HSE06 hybrid DFT predicts that a F-on-S substitution in ZnP2S6 in C2/c (site 8f at 0.11 0.09 0.59) has a (+/−) defect level above the top of the valence band of 1.86 eV and a (+/−) defect level below the bottom of the conduction band of 1.18 eV.